{"formula": "ZnGeO₃", "sg": "R32", "xc": "HSE06", "theoretical minimum direct energy gap [eV]": 3.831}
{"formula": "ordered Mg₀.₂Cd₀.₈S", "sg": "I4̄m2", "xc": "PET-OMAD-S (machine-learned potential)", "second-order elastic constant C44 [GPa]": 25.00, "Poisson's ratio νH in the Hill approximation": 0.370, "longitudinal sound velocity vl (polycrystalline) [km/s]": 4.327, "aggregate shear-wave velocity VS [km/s]": 1.964, "Debye temperature from elastic wave velocities [K]": 227.7}
{"formula": "ScInZnSe3", "sg": "Cmcm", "case": "+2% biaxial strain in the (010) plane", "xc": "PBEsol", "energy relative to the unstrained structure [meV/atom]": 4.898, "average of the two in-plane principal stresses (tension taken as positive) [GPa]": 1.632}
{"formula": "BiInSb₂S₆", "sg": "R3m", "xc": "r2SCAN+D3(BJ)", "remark": "without LO-TO splitting", "highest Γ-point phonon frequency [cm^-1]": 289}
{"formula": "KLi₂Sb", "sg": "R3m", "xc": "PBEsol", "remark": "doubtful", "hole eff. mass (directional harmonic avg.) [mₑ]": 0.409}
{"formula": "Ba₂CaZn₃O₃S₃", "sg": "R3", "case": "(0001) biaxial strain, ε = -4.5%", "xc": "r²SCAN", "theoretical Eg [eV]": 3.4}
{"formula": "TiTa₂V₃N₆", "sg": "P3m1", "xc": "r²SCAN", "mean atomic volume [Å3/atom]": 10}
{"formula": "Ba₄SrAu₂O₈", "sg": "I4/mmm", "xc": "r2SCAN+D4", "mean atomic volume [Å3/atom]": 17}
{"formula": "CuNiGe₃O₈", "sg": "Cm", "case": "(100) biaxial strain, ε∥ = -2.25%, ε⊥ = 0", "xc": "r²SCAN", "remark": "doubtful: two programs disagree under PBEsol", "total magnetic moment per atom [μ_B/atom]": 0.2}
{"formula": "Ag2CdSe4", "sg": "I41/a", "case": "at 4 GPa", "xc": "r²SCAN", "remark": "doubtful: the cell's symmetry or starting geometry may have kept it from a lower structure", "mean atomic volume [Å3/atom]": 22}
{"formula": "Mo₂RuAl₃", "sg": "P6₃/mmc", "xc": "MS1", "density of states N(E) averaged over approximately EF ± 0.4 eV [states/eV per atom]": 0.527}
{"formula": "PoO₂", "sg": "Fm3̄m", "case": "(001) biaxial strain, ε = +1%", "xc": "r²SCAN", "remark": "without LO-TO splitting", "highest Γ-point phonon frequency [cm^-1]": 467}